Computed values

r2SCAN gives Ga9Fe2Y3 (Immm) a Fermi-level density of states of 0.31 per eV per atom.
r2SCAN+rVV10 predicts that MnBi2Cs2S5 (Pnma) has a mean atoms-in-molecules (AIM) basin volume for Cs of 37.9 Å^3, a mean atoms-in-molecules (AIM) basin volume for Bi of 22.5 Å^3, a mean atoms-in-molecules (AIM) basin volume for Mn of 13.6 Å^3 and a mean atoms-in-molecules (AIM) basin volume for S of 32.3 Å^3.
r2SCAN+rVV10 gives Rb3In2I5 (C2/m) an energy above hull (E_hull) of 35 meV/atom, an energy of cohesion of 2.71 eV atom⁻¹, a D_calc of 4.09 g/cc and a ΔEf with SOC of -1.185 eV atom⁻¹.
r2SCAN predicts that Ga4Pt3MgCa2 (P-4m2) has a number of 5d electrons per platinum atom in filled states of 9.1, a band center ε_5d − EF of occupied Pt states of -3.59 eV, a number of 4s electrons per gallium atom in filled states of 1.3, a band center ε_4s − EF of occupied Ga states of -6.71 eV, a number of 4p electrons per gallium atom in filled states of 2.5 and a band center ε_4p − EF of occupied Ga states of -3.09 eV.
r2SCAN predicts that Pt3Rh5 (P4/mmm) has a net magnetic moment μ of 0.03 μ_B/atom.
r2SCAN predicts that CrSrN2 (Cmce) has a 4d-projected local density of states at the Fermi level per eV per strontium atom of 0.050, a 3d-projected local density of states at the Fermi level per eV per chromium atom of 0.37 and a 2p-projected local density of states at the Fermi level per eV per nitrogen atom of 0.064.
r2SCAN predicts that ScPtAgO4 (Imma) has an electron DOS mass mde of 1.4 m_e, an effective conduction band density of states (300 K) of 4e+19 cm⁻³, a ΔE to next CB of 0.03 eV, a hole eff. mass of 2.1 m_e, a mh* (DOS) of 6.1 m_e and a hole effective density of states (Nv) at room temperature of 3.8e+20 cm⁻³.
r2SCAN+rVV10 gives C18H24N6O6S2 (P-1) a volume per atom of 9.6 Å³/atom.